First-principles data

With DFT-PBEsol, we obtain for BaLaTe2 (P63/mmc) a density of states within about 0.4 eV of the Fermi energy of 0.505 states/eV per atom.
With HSEsol, we obtain for a copper-on-silver substitution in Ba3MgAg2 (P4/mmm, no. 123) (1 in 8) a density of states within about 0.4 eV of the Fermi energy of 0.777 states/eV per atom.
With DFT (r2SCAN), we obtain for Hg substituting for Al (next to 6 Al, 1 Co, 1 Cu and 3 Rh) in RhCoCu2Al6 (P3m1) (1 in 18) a density of states within about 0.4 eV of the Fermi energy of 0.366 states/eV per atom.
With DFT (r2SCAN), we obtain for YZr2Ni9 (R-3m, no. 166) a density of states within about 0.4 eV of the Fermi energy of 0.972 states/eV per atom, a shear modulus (VRH average) of 72.69 GPa, an E_VRH of 191.9 GPa, a c11 of 281.8 GPa, a c12 of 136.8 GPa and a c13 of 114.4 GPa.
Calculations on a neutral vacancy on the palladium sublattice in Ti3CoPd2 (P4/mmm, no. 123) (24-atom cell) with DFT (r2SCAN) (remark: doubtful: it relaxed to a cell whose proportions differ from the given one's by over 8%) yield a density of states within about 0.4 eV of the Fermi energy of 0.938 states/eV per atom, a spin polarization near EF of 25.98 %, a net spin magnetization integrated over the cell of 8.29 Bohr magnetons and a maximum spin magnetic moment on a single atom of 1.465 Bohr magnetons.
Calculations on a lead-on-tantalum substitution in 1T-tantalum disulfide (P-3m1, no. 164) (25% Pb) with HSE06+D3(BJ) yield a density of states within about 0.4 eV of the Fermi energy of 0.245 states/eV per atom.
Calculations on a neutral vacancy on the copper sublattice (site 2 of 2) in WPd5Cu4 (P4/mmm, no. 123) (40-atom cell) with r²SCAN+SOC yield a density of states within about 0.4 eV of the Fermi energy of 0.718 states/eV per atom.
Calculations on Hf2ZrC2 (R-3m, no. 166) with DFT (r2SCAN) yield a density of states within about 0.4 eV of the Fermi energy of 0.458 states/eV per atom.
With DFT-PBEsol, we obtain for a strontium-on-calcium substitution in Ca6Sn2NS (Fm-3m, no. 225) (1 in 18) a density of states within about 0.4 eV of the Fermi energy of 0.514 states/eV per atom.
Calculations on TiCu3Zn4 (P4/mmm, no. 123) with SOGGA yield a density of states within about 0.4 eV of the Fermi energy of 0.492 states/eV per atom.
Calculations on a neutral vacancy on the niobium sublattice (site 1 of 5) in Nb14ZnSn (P4/mmm, no. 123) (32-atom cell) with DFT (r2SCAN) yield a density of states within about 0.4 eV of the Fermi energy of 0.986 states/eV per atom.
Calculations on Zr12NiSi11 (Imm2, no. 44) with AM05 yield a density of states within about 0.4 eV of the Fermi energy of 0.455 states/eV per atom.